Calculated properties

Crystal	Symmetry	Case	Method	Remark	Result
A-type lanthanum(III) oxide	-	complex formed by a lanthanum vacancy and a hydrogen interstitial (V(La)–H(i)), ground-state configuration in each charge state	HSE06	not checked against measurements	relaxation volume (charge -2, Fermi level at the valence band top) 7.5 Å³; relaxation volume (charge -2, Fermi level at the conduction band bottom) 5.8 Å³; slope of the formation energy with tensile biaxial strain in the (001) plane (charge -2, Fermi level at the valence band top) -88 meV/%; slope of the formation energy with tensile strain under uniaxial stress along [100] (charge -2, Fermi level at the valence band top, minimum over orientations) -22 meV/%; slope of the formation energy with tensile strain under uniaxial stress along [100] (charge -2, Fermi level at the valence band top, maximum over orientations) -1 meV/%
Cu–Hg pair (neutral atoms, isolated)	-	lowest electronic state found, unrestricted calculation	scalar-relativistic r2SCAN	-	expectation value of S² (2.4 Å apart) 0.76
reaction Co(Me-amd)* + H* → Co* + HMe-amd* on Al/Co-terminated CoAl(110)	-	HMe-amd: N,N'-dimethylacetamidine, Me-amd: N,N'-dimethylacetamidinate	r2SCAN+rVV10//rev-vdW-DF2	the same calculation in rev-vdW-DF2 missed its lab check; the energy of spin polarization is rev-vdW-DF2's; the program warned about an electronic state; may be too high, as its change with spin is borrowed; the slab's lower magnetic state isn't used	activation barrier from the separately adsorbed reactants 1.76 eV
Ruddlesden-Popper Sr3Ti2O7 with 2 Ca for Sr in 2 formula units	-	lowest arrangement found, stress-free, space group Cc	LDA	not checked against measurements	computed band gap 2.0 eV
abstraction SiCl(CH3)3(g) + H(g) → SiCl(CH2)(CH3)2(g) + H2(g)	-	-	ωB97X-D3(BJ)	-	H-H distance (new bond in the second product) 0.76 Å; H-H Mayer bond order (new bond in the second product) 1.00
a parallel bilayer of BN in Ab Bc stacking	-	sites lettered from the bottom, anions in capitals, in an applied vertical field D/ε0, positive upward, atoms held fixed	HSE06 on r2SCAN+rVV10 geometries	not checked against measurements	computed band gap at 0 V/nm 5.753 eV
gaseous NBr2⁻	-	triplet, in loosely held pieces, anion of: nitrogen dibromide	ωB97X-D3(BJ)	-	Hirshfeld charge on the N atom -0.25 e; least positive Hirshfeld charge on one Br atom -0.83 e; most positive Hirshfeld charge on one Br atom 0.08 e; Hirshfeld spin population on the N atom 1.58; lowest Hirshfeld spin population on one Br atom 0.00; highest Hirshfeld spin population on one Br atom 0.42
amorphous indium zinc oxide with an atomic In:Zn ratio of 1:5	-	nearest metal to an H on metal at an O vacancy holding one H (charge -1; with two electrons trapped on metals)	HSE06 ΔSCF on r2SCAN geometries	not checked against measurements; a learned potential made the glass; without the cell's charged background, about 0.2 eV higher per unit of positive charge; most sites may ionize in a larger cell; most sites are probably less stable than at charge +1	core-level Zn 2p binding-energy shift (relative to its element's mean in the defect-free film, mean over 4 sites where that is Zn) 0.36 eV; core-level Zn 2p binding-energy shift (relative to its element's mean in the defect-free film, lowest of 4 sites where that is Zn) -0.13 eV; core-level Zn 2p binding-energy shift (relative to its element's mean in the defect-free film, highest of 4 sites where that is Zn) 0.64 eV
Si4O5N2-on-silicon system with (001) substrate orientation	-	O atom (bonded to 2 Si at 1.62 to 1.63 Å with an angle of 132°; 4.6 Å into the amorphous Si4O5N2 from the interface) in a stack	PBEsol ΔSCF on HSE06 geometries	atoms' shifts narrowly missed their lab check; one small model of the interface	core-level O 1s binding-energy shift (relative to the mean line inside the amorphous Si4O5N2) -0.03 eV; initial-state part of the O 1s shift (relative to the mean line inside the amorphous Si4O5N2) 0.02 eV; final-state (screening) part of the O 1s shift (relative to the mean line inside the amorphous Si4O5N2) -0.05 eV
amorphous indium gallium oxide with an atomic In:Ga ratio of 1:5	-	Ga atom (bonded to 4 O at 1.82 to 1.84 Å), defect-free, melt-quenched sample 2	r2SCAN with semicore states	such values missed their lab check; a learned potential made the glass	quadrupole coupling C_Q of ⁷¹Ga 13.6 MHz
molecular N2 trapped interstitially in an amorphous In/Ga/Zn oxide, In:Ga:Zn = 1:4:1	-	site: beside a void, form at q = 0: N2 molecule, metal bonds: none on either N, E_C − E_F = 0 eV, reference: N2(g)	r2SCAN	a learned potential made the glass; not checked against measurements; without dispersion; one site in one model	formation energy (charge 0) 1.47 eV
w-aluminum nitride	-	antimony on the aluminum site (Sb(Al)), charge state 0, 1×10²⁰ defects per cm³	HSE06 (partly with r2SCAN force constants) + T-matrix and Boltzmann transport	the same calculation in r2SCAN missed its lab check	lattice thermal conductivity at 300 K (perpendicular to c) 101 W/(m K); lattice thermal conductivity at 300 K (along c) 104 W/(m K)
SF6 adsorbed on Si(100)-(2×1), with one Cl on each dimer atom	-	coverage 0.85 per nm², intact	rev-vdW-DF2//r2SCAN+rVV10	not checked against measurements	adsorption energy (negative if bound) -0.14 eV
elementary step Ti(CH3CH(CH2)CH3)(CH3)Cl2* → Ti(CH3C(CH2)CH3)(CH3)Cl2* + H* over Al3Ti(110) with Al termination	-	-	rev-vdW-DF2	further bonds break past the saddle	C-H distance in the transition state (breaking bond) 1.52 Å; magnitude of the transition state's imaginary frequency (rigid slab) 492 cm-1; net Bader charge on the adsorbate in the transition state -1.54 e; zero-point correction to the forward barrier -0.13 eV
a-In–Ga–Zn–O with cation ratio In:Ga:Zn = 1:2:1	-	O atom (neighbours Ga at 1.90 Å (which has 4 O), In at 2.15 Å (6 O), In at 2.25 Å (5 O)), defect-free, melt-quenched sample 3, broadened by 1 eV, energy scale aligned to the experimental peak of ZnO	r2SCAN with a full core hole	such values missed their lab check; a learned potential made the glass	onset of the O K-edge absorption (where the cross-section reaches 0.25 Mb) 531.80 eV; centroid of the O K-edge absorption (over 528 to 548 eV) 538.15 eV; peak energy of the O K-edge absorption (1st of 2 peaks) 533.5 eV; peak energy of the O K-edge absorption (2nd of 2 peaks) 538.4 eV
wurtzite Al0.75Sc0.25N(0001) capacitor with B-terminated ZrB2(0001) electrodes under short-circuit boundary conditions	-	8 cation planes thick, ordered alloy with zigzag chains of the rarer cation, AlB2-type ZrB2 strained to fit the film, abrupt single-domain model, at the interface that the polarization points away from	r2SCAN+rVV10	not checked against measurements	areal density of contacts from the film's Sc to the electrode's Zr 2.8 per nm²; shortest length of contacts from the film's Sc to the electrode's Zr 3.64 Å; mean length of contacts from the film's Sc to the electrode's Zr 3.64 Å
bare Ru(0001)	-	reaction [C4H9S]* + AlMe2(OiPr) → Me* + [C4H9S]AlMe(OiPr)* (AlMe2(OiPr) = isopropoxodimethylaluminium) at a full inhibitor layer of butanethiol (bound by BuSH → C4H9S* + ½ H2; 5.7 per nm²), less one molecule per cell,, 1.57 nm² cell	rev-vdW-DF2//r2SCAN+rVV10	not checked against measurements	reaction energy (from the separated reactants to the adsorbed products) -0.94 eV
N2H4 adsorbed on the β-Si3N4(0001) surface bearing 6.0 F and 6.0 NH groups per nm²	-	non-dissociative adsorption, θ = 0.67 nm⁻²	HSE06-D3//r2SCAN+rVV10	not checked against measurements	adsorption energy (negative if bound) -0.54 eV
alpha-quartz silicon dioxide	P3221	iridium on the silicon site (Ir(Si)), total spin moment of 2 μB in the -3 charge state and 1 μB in the -4 charge state	HSE06	the spin is unsure; an unsure charge correction; such barriers missed their lab check, and real ones can be far lower	classical capture barrier from the configuration-coordinate curves (electron capture at charge -3) 0.10 eV; Marcus capture barrier (electron capture at charge -3) 0.10 eV
Σ53 (6-41)[11-2] symmetric tilt grain boundary in bcc Mo	-	-	r2SCAN	not checked against measurements	work of separation 4.40 J/m²
amorphous Ga-Zn oxide (Ga:Zn = 5:1)	-	Ga atom (neighbours O at 1.85, 1.92, 1.93, 1.98 and 2.02 Å; nearest metal Ga at 2.79 Å; 4.83 Å from the defect) at an O vacancy (charge +1; the missing O was bonded to 3 Ga and 1 Zn; nearest metals Ga at 1.6 Å, Ga at 1.9 Å, Zn at 2.6 Å, Ga at 2.8 Å and Ga at 3.6 Å)	LAK on r2SCAN geometries	a learned potential made the glass; this form is never the stable one in HSE06	net s spin on the atom (in its PAW sphere) 0.001 electrons; net p spin on the atom (in its PAW sphere) 0.001 electrons; net d spin on the atom (in its PAW sphere) 0.001 electrons
B-tantalum(V) oxide	C2/c	gallium on the tantalum site (Ga(Ta))	DD-RSH-CAM	a further charge may be stable	highest stable charge 0.00 e; lowest stable charge -2 e
OH-terminated amorphous TiO2 (4.1 OH nm⁻²)	-	reaction O-H* + HfCl4 → O-HfCl3* + HCl, 1.46 nm² surface unit cell	r2SCAN+rVV10	one patch of a glass that a learned potential made	Bader charge of the reacting H atom at the transition state 0.47 e; Bader charge of the reacting Hf atom at the transition state 2.54 e; Bader charge of the reacting Cl atom at the transition state -0.51 e
orthorhombic intermetallic Au2Ga	Cmc21	r²SCAN geometry, a < c < b setting	r2SCAN + spin-orbit coupling + Boltzmann transport with a constant relaxation time	the same calculation in r2SCAN missed its lab check on Hall coefficients for a constant mean free path	ordinary weak-field Hall coefficient at 295 K (negative if electron-like) (field along a) -4.64 ×10⁻¹⁰ m³/C; ordinary weak-field Hall coefficient at 295 K (negative if electron-like) (field along b) 0.559 ×10⁻¹⁰ m³/C; ordinary weak-field Hall coefficient at 295 K (negative if electron-like) (field along c) 4.07 ×10⁻¹⁰ m³/C; ordinary weak-field Hall coefficient at 295 K (negative if electron-like) (averaged over directions) -0.003 ×10⁻¹⁰ m³/C
Ir(111)-(2×2) with 0.25 ML of O in fcc sites	-	surface Ir atom (bonded to H and 9 Ir; 1.2 Å below the adsorbate-free surface's top heavy atom) beside intact adsorbed SiMe3(NHSiMe3), at a coverage of 0.98/nm²	r2SCAN ΔSCF on r2SCAN+rVV10 geometries	its lab check passed, but had no case like this	core-level Ir 4f7/2 binding energy (from the Fermi level, calibrated to one measured line) 60.29 eV; core-level Ir 4f7/2 binding-energy shift (relative to the substrate's own line) -0.52 eV; initial-state part of the Ir 4f7/2 shift (relative to the substrate's own line) -0.54 eV; final-state (screening) part of the Ir 4f7/2 shift (relative to the substrate's own line) 0.02 eV
wurtzite zinc(II) oxide	-	complex formed by gallium on the zinc site and a zinc vacancy (Ga(Zn)–V(Zn)), charge +1, spin 1, about Cs symmetry, nucleus: Zn with 4 O at 1.93 to 2.01 Å, 2.01 Å from the atom with the most spin, mean of 2 alike	HSE06	the isotropic part lacks core polarization	isotropic ⁶⁷Zn hyperfine coupling a -8.89 MHz; axial ⁶⁷Zn hyperfine coupling b (A∥ = a + 2b) 1.07 MHz
m-Hf0.5Zr0.5O2 (010) slab in vacuum (P21/c, 6 cation layers)	-	interleaved Hf and Zr planes, both faces modified with 2 NH-for-O replacement(s) each per 27 Å² cell	r2SCAN on r2SCAN+rVV10 geometries	not checked against measurements	surface energy (mean of both faces, relative to the crystal and free NH3 and H2O at 0 K) 2.8 J/m²; energy relative to the bulk monoclinic (P21/c) phase and free NH3 and H2O at 0 K 771.3 meV per cation; energy change from the bare film (per O replaced by NH, taking up NH3 and giving off H2O, negative if favorable) 1.100 eV
gas-phase reaction between Al(C2H5)3 and OH yielding Al(CH3CH)(C2H5)2 and H2O by abstraction	-	-	ωB97X-D3(BJ)	-	activation entropy at 298 K and 1 bar (from separated reactants, doublet path) -143.7 J/(mol K); zero-point contribution to the activation enthalpy (from separated reactants, doublet path) 0.4 kJ/mol
hexagonal titanium diboride (TiB2)	P6/mmm	diffusion of interstitial hydrogen, highest-energy transition state of (001) in-plane migration, H with 2 B and 2 Ti neighbors	r2SCAN	rough, from a coarse k-mesh	relaxation volume 2.6 Å³
rhombohedral indium gallium zinc oxide (ZnInGaO4)	R3m	phosphorus on the indium site (P(In)), ordered structure, charge state +2, phonon-carrier scattering neglected, defect concentration 1×10²⁰ cm⁻³, directionally averaged	HSE06 (partly with r2SCAN force constants) + T-matrix and Boltzmann transport	the same calculation in r2SCAN missed its lab check on dopants that give free carriers; the defect's scattering is probably a little low; the real, disordered material conducts heat much less well; probably a little high, from the phonon mesh	reduction of the lattice thermal conductivity at 300 K 22 %; added thermal resistivity at 300 K 11 m K/kW
the gas-phase reaction SiMe3(NHSiMe3) + HF → SiMe3F + SiMe3(NH2)	-	-	transition-state theory on ωB97M-V//PBE0-D3(BJ)	not checked against measurements; the barrier from the reactants' complex may be much higher	log10 of the rate per molecule in s⁻¹ under 100 Pa of the co-reactant (200 °C) -2.7; log10 of the rate per molecule in s⁻¹ under 100 Pa of the co-reactant (300 °C) -1.9; log10 of the rate per molecule in s⁻¹ under 100 Pa of the co-reactant (400 °C) -1.4
Ca-doped rocksalt ZnO with 8.33% of the cation sites substituted	-	stress-free, Zn44Ca4O48 SQS supercell, one configuration	r2SCAN+rVV10	not checked against measurements	lattice constant a 4.299 Å